Calculated properties

formula  symmetry  case  theory  result
ordered Mg₀.₅Zn₀.₅Se (110) surface  Pna2₁  10.7 Å thick film  HSE06  surface energy 0.6 J/m2
Mg₂AlGa₃Ge₂N₈  Cm  -  PET-OMAD-S (machine-learned potential)  shear modulus (Hill average) 85.86 GPa; Young's modulus (Hill average) 217.9 GPa; highest zone-centre vibration of the computed cell 769.8 cm⁻¹; energy of mixing from MgGa2GeN4 and MgAl2GeN4 in the Amm2 structure 0.466 meV/atom; Poisson's ratio (Hill average) 0.269; longitudinal speed of sound in a polycrystal 7.473 km/s
TaRuSi (tantalum ruthenium silicide)  P2₁/m  (010) surface plane, 3.7 Å thick film  r²SCAN  density of states within about 0.2 eV of the Fermi level 0.731 states/eV per atom
Mg₂AgInSe₄ (magnesium silver indium selenide)  I4̄2m  -  PET-OMat-S+D3(BJ) (machine-learned potential)  bulk modulus 50 GPa
Cs4CuAg3O4  Fmm2  -  PBEsol  formation energy -0.8 eV/atom
Sc₆N₅ (scandium nitride)  C2/m  (110) surface plane, 13.6 Å thick film  r²SCAN  density of states within about 0.2 eV of the Fermi level 0.424 states/eV per atom
intermetallic RhPt₅  P4/mmm  -  PBEsol  density of states within about 0.4 eV of the Fermi level 1.509 states/eV per atom
intermetallic Mg₂RuPt₉  P4/mmm  point defect Ag_Pt (site 3 of 4), 1/18 substitution  r²SCAN  lattice constant a 3.916 Å; lattice constant c 11.85 Å; mean distance from the doped site to its 12 nearest neighbours 2.802 Å; change in volume per atom 0.638 %